Computed values

With PBEsol, we obtain for WMoSi$_4$ [Cmme, orthorhombic] (-2% isotropic strain within the (010) plane) a length of lattice vector a of 4.436 angstrom, a b of 7.893 angstrom, a c-axis lattice parameter of 8.871 angstrom, a volumetric mass density of 8.385 g cm⁻³, an average nearest-neighbor distance ⟨d$_{NN}$⟩ of 2.570 angstrom and a shortest W nearest-neighbour distance of 2.576 angstrom.
Calculations on AlBN$_2$ [P3m1, trigonal] (-3% isotropic strain within the (0001) plane) with PBE yield a low-frequency dielectric constant of 9.1.
With PBE+D3, we obtain for K$_3$HI$_2$ [P4/mmm, tetragonal] a ΔE$_f$ of -1.15 eV/atom.
With HSE06@PBE, we obtain for CsBrF [I4/mmm, tetragonal] (+1.5% isotropic strain within the (001) plane) a computed E$_g$ of 3.90 eV.
Calculations on Ga$_3$AsSb$_2$ [I$\bar{4}$m2, tetragonal] (fixed Al$_3$AsSb$_2$ cell) with AM05 yield a computed E$_g$ of 0.00 eV.
With PBEsol, we obtain for CrMoCN [P3m1, trigonal] (-2% isotropic strain within the (0001) plane) a Fermi-level density of states of 0.700 states/eV per atom, a mean carrier speed at the Fermi energy of 2.160 10⁵ m/s, a spin polarization near the Fermi level of 54.23 %, a maximum local spin moment of 0.721 μ_B, a ΔE vs. the undeformed cell of 6.105 meV atom⁻¹ and a mean in-plane stress σ$_∥$ (positive = tensile) of -4.951 GPa.
With PBEsol, we obtain for a sheet of CoNiBr4 a length of lattice vector a of 3.585 angstrom, a b of 6.302 angstrom, an average nearest-neighbor distance ⟨d$_{NN}$⟩ of 2.506 angstrom and a separation of the outermost nuclei along the surface normal of 2.836 angstrom.
Calculations on wurtzite ZnO [P6$_3$mc, hexagonal] (uniaxially strained by +1.5% along [11$\bar{2}$0], zero transverse strain) with PBE+D3 yield a wavenumber of the lowest-lying optical phonon at the Brillouin zone centre (negative if imaginary) of 104.5 cm^-1.